Simulation summary

Compound, Space group, System, Method, Remark, Formation energy per atom [eV/atom]
SrWO3, Pm-3m, -, MS2, doubtful: it includes the strain energy of another functional's geometry, -2.36
NbLaSe₆, -, free-standing 2D crystal, r2SCAN, doubtful: it includes the strain energy of another functional's geometry, -0.95
rhombohedral RuBiO₃, #160, -, PBE, doubtful: it includes the strain energy of another functional's geometry, -0.79